ReB2-type RuB2, (10-10) slab, 10.0 Å thick film by PBEsol+DMFT -> maximum PM-phase persistent d-shell moment 0.157 μB, instantaneous d-shell moment (maximum over sites) 1.526 μB, ratio of the quasiparticle effective mass to the band mass 1.140
ZrFe2O5 [Cmcm], V_{O} (q = 0) (next to 2 Fe and 2 Zr), 48-atom supercell by PBEsol+DMFT -> maximum PM-phase persistent d-shell moment 4.750 μB, instantaneous d-shell moment (maximum over sites) 4.773 μB
GaCo3 [Fm-3m], Ir_{Co} (next to 8 Co), on 1 of 24 sublattice sites by PBEsol+DMFT -> maximum PM-phase persistent d-shell moment 1.693 μB, instantaneous d-shell moment (maximum over sites) 1.918 μB
Cu3AsS4 [P-43m], Pd substituting for Cu, 16.7% Pd by PBEsol+DMFT -> maximum PM-phase persistent d-shell moment 0.213 μB, instantaneous d-shell moment (maximum over sites) 0.832 μB
CuAl2O4 [I41/amd], Zn substituting for Cu, 1 in 4 by PBEsol+DMFT -> maximum PM-phase persistent d-shell moment 0.947 μB, instantaneous d-shell moment (maximum over sites) 0.975 μB
L12 GaFe3 [Pm-3m], Sc_{Ga}, on 1 of 8 sublattice sites by PBEsol+DMFT -> maximum PM-phase persistent d-shell moment 1.661 μB, instantaneous d-shell moment (maximum over sites) 2.263 μB
6H-BaFeO3 [P63/mmc], Cd substituting for Fe (site 2 of 2), 1 in 6 by PBEsol+DMFT -> maximum PM-phase persistent d-shell moment 4.479 μB, instantaneous d-shell moment (maximum over sites) 4.533 μB
ZrCrGe [P-62m], (10-10) surface, 17.5 Å film by PBEsol+DMFT -> maximum PM-phase persistent d-shell moment 3.529 μB, instantaneous d-shell moment (maximum over sites) 3.775 μB